We ran DFT-PBEsol on Nb substituting for Ta in a sheet of TaSe2 (1 in 12) and found that its workfunction is 5.44 eV.
When the (11-20) surface plane of Pt2RhRu5 (space group No. 156) (t_film = 6.8 Å) is calculated with DFT-HSE06, the workfunction is 4.63 eV.